DFT-r2SCAN gives Pb-substituted InGaZnO4 (R3m, 11.1% of the In sublattice, 1.4×10²¹ cm⁻³) (layered Ga/Zn ordering, periodically repeated neutral impurities, r2SCAN lattice of the pure host crystal, spin-orbit coupling not included) (remark: not checked against measurements; its carriers are neither clearly free nor bound) a calculated mean energy of the in-gap dopant band (majority spin, VBM = 0) of 1.44 eV, a calculated lower edge of the spin-up (majority) impurity band in the bandgap relative to EV of 0.99 eV, a calculated height of the majority-spin in-gap dopant band top above the VB edge of 1.53 eV, an occupancy of the majority-spin in-gap impurity band of 96 %, a Pb contribution to the majority-spin impurity band in the band gap of 33 % and a contribution of the atoms neighboring Pb to the majority-spin in-gap impurity band of 50 %. TASK on r2SCAN geometries predicts that cubic BN (F-43m) with Cd on 6.25% of the B sites (5.3×10²¹ cm⁻³) (periodic array of neutral dopants, at the undoped r2SCAN lattice, no spin-orbit coupling) (remark: not checked against measurements; its carriers are neither clearly free nor bound; the valence band edge is ill-defined) has a calculated mean energy of the in-gap dopant band (majority spin, VBM = 0) of 0.28 eV, a calculated lower edge of the spin-up (majority) impurity band in the bandgap relative to EV of 0.08 eV, a calculated height of the majority-spin in-gap dopant band top above the VB edge of 0.63 eV, an occupancy of the majority-spin in-gap impurity band of 100 %, a Cd contribution to the majority-spin impurity band in the band gap of 19 % and a contribution of the atoms neighboring Cd to the majority-spin in-gap impurity band of 43 %. LAK on r2SCAN+rVV10 geometries predicts that hexagonal 2H-MoS2 (P63/mmc) with S sites 1.56% occupied by Br (5.8×10²⁰ dopants/cm³) (bulk layered crystal, periodic neutral dopants, undoped r2SCAN+rVV10 lattice, site symmetry m, no SOC) (remark: not checked against measurements; another form is close in energy, and other methods may prefer it) has a calculated mean energy of the in-gap dopant band (majority spin, VBM = 0) of 0.67 eV, a calculated lower edge of the spin-up (majority) impurity band in the bandgap relative to EV of 0.62 eV, a calculated height of the majority-spin in-gap dopant band top above the VB edge of 0.72 eV, an occupancy of the majority-spin in-gap impurity band of 100 %, a Br contribution to the majority-spin impurity band in the band gap of 10 % and a contribution of the atoms neighboring Br to the majority-spin in-gap impurity band of 61 %. DFT-r2SCAN predicts that InGaZnO4 (R3m) with Mn on 11.1% of the Ga sites (1.4×10²¹ cm⁻³) (crystal with Ga and Zn in separate layers, periodic array of neutral dopants, at the undoped r2SCAN lattice, no spin-orbit coupling) (remark: not checked against measurements; the valence band edge is ill-defined) has a calculated mean energy of the in-gap dopant band (majority spin, VBM = 0) of 0.17 eV, a calculated lower edge of the spin-up (majority) impurity band in the bandgap relative to EV of 0.10 eV, a calculated height of the majority-spin in-gap dopant band top above the VB edge of 0.22 eV, an occupancy of the majority-spin in-gap impurity band of 100 %, a Mn contribution to the majority-spin impurity band in the band gap of 51 % and a contribution of the atoms neighboring Mn to the majority-spin in-gap impurity band of 24 %. HSE06 on r2SCAN geometries gives InGaZnO4 (R3m) with Pb on 25% of the Ga sites (3.1×10²¹ cm⁻³) (crystal with Ga and Zn in separate layers, periodic array of neutral dopants, at the undoped r2SCAN lattice, no spin-orbit coupling) (remark: not checked against measurements; its carriers are neither clearly free nor bound) a calculated mean energy of the in-gap dopant band (majority spin, VBM = 0) of 2.39 eV, a calculated lower edge of the spin-up (majority) impurity band in the bandgap relative to EV of 1.32 eV, a calculated height of the majority-spin in-gap dopant band top above the VB edge of 2.71 eV, an occupancy of the majority-spin in-gap impurity band of 96 %, a Pb contribution to the majority-spin impurity band in the band gap of 37 % and a contribution of the atoms neighboring Pb to the majority-spin in-gap impurity band of 48 %. TASK on r2SCAN geometries gives ZnO (P63mc) with Tl on 1.39% of the Zn sites (5.9×10²⁰ cm⁻³) (periodic array of neutral dopants, at the undoped r2SCAN lattice, no spin-orbit coupling) (remark: not checked against measurements; its carriers are neither clearly free nor bound) a calculated mean energy of the in-gap dopant band (majority spin, VBM = 0) of 1.58 eV, a calculated lower edge of the spin-up (majority) impurity band in the bandgap relative to EV of 1.36 eV, a calculated height of the majority-spin in-gap dopant band top above the VB edge of 1.64 eV, an occupancy of the majority-spin in-gap impurity band of 99 %, a Tl contribution to the majority-spin impurity band in the band gap of 33 % and a contribution of the atoms neighboring Tl to the majority-spin in-gap impurity band of 45 %. TASK on r2SCAN geometries gives AlP:O (F-43m, N_O = 7.6×10²⁰ cm⁻³, 3.12% of P sites) (neutral dopant in a 3m configuration, repeated periodically, cell clamped at the dopant-free r2SCAN lattice, SO coupling ignored) (remark: not checked against measurements) a calculated mean energy of the in-gap dopant band (majority spin, VBM = 0) of 1.58 eV, a calculated lower edge of the spin-up (majority) impurity band in the bandgap relative to EV of 1.43 eV, a calculated height of the majority-spin in-gap dopant band top above the VB edge of 1.63 eV, an occupancy of the majority-spin in-gap impurity band of 100 %, an O contribution to the majority-spin impurity band in the band gap of 13 % and a contribution of the atoms neighboring O to the majority-spin in-gap impurity band of 36 %. TASK on r2SCAN geometries gives AlN (P63mc) with Si on 2.78% of the Al sites (1.3×10²¹ cm⁻³) (periodic array of neutral dopants, at the undoped r2SCAN lattice, site symmetry m, no spin-orbit coupling) (remark: not checked against measurements; another form is close in energy, and other methods may prefer it) a calculated mean energy of the in-gap dopant band (majority spin, VBM = 0) of 4.70 eV, a calculated lower edge of the spin-up (majority) impurity band in the bandgap relative to EV of 4.55 eV, a calculated height of the majority-spin in-gap dopant band top above the VB edge of 4.78 eV, an occupancy of the majority-spin in-gap impurity band of 100 %, a Si contribution to the majority-spin impurity band in the band gap of 21 % and a contribution of the atoms neighboring Si to the majority-spin in-gap impurity band of 32 %. LAK on r2SCAN+rVV10 geometries gives hexagonal 2H-WS2 (P63/mmc) with S sites 1% occupied by I (3.7×10²⁰ dopants/cm³) (layered bulk crystal, periodic neutral dopants, pristine r2SCAN+rVV10 cell, no SOC) (remark: not checked against measurements; its carriers are neither clearly free nor bound) a calculated mean energy of the in-gap dopant band (majority spin, VBM = 0) of 1.15 eV, a calculated lower edge of the spin-up (majority) impurity band in the bandgap relative to EV of 1.05 eV, a calculated height of the majority-spin in-gap dopant band top above the VB edge of 1.19 eV, an occupancy of the majority-spin in-gap impurity band of 43 %, an I contribution to the majority-spin impurity band in the band gap of 10 % and a contribution of the atoms neighboring I to the majority-spin in-gap impurity band of 43 %.